Calculated properties

HSE06 gives CaHgAs (space group C2/m) a K_0 of 49 GPa.